Simulation summary

crystal & case & functional & shortest bond from adsorbate Rh to surface Rh [Å] & shortest bond from adsorbate C to surface Rh [Å] & shortest bond from adsorbate O to surface Rh [Å] & longest C-C bond length within the adsorbate [Å] & longest Rh-O bond length within the adsorbate [Å] & longest C-O bond length within the adsorbate [Å] \\
\hline
Rh(acac)(CO)/Rh(111) & acac: acetylacetonate & rev-vdW-DF2 & 2.45 & 2.00 & 2.18 & 1.51 & 2.15 & 1.35 \\